Computed values

compound & case & theory & remark & stable charge with the Fermi level at the VBM of monoclinic HfO2 [e] & stable charge with the Fermi level at the CBM of monoclinic HfO2 [e] \\
\hline
V_O + H near the interface of m-HfO$_2$(001) on amorphous SiO$_2$ & 0.8 Å from interface 2, on the monoclinic HfO$_2$ side & r²SCAN & one site in one model; shallow levels aren't counted; the passivant doesn't stay bonded at the defect; includes a wider rearrangement of the stack; its depth differs with its charge & 3 & -1 \\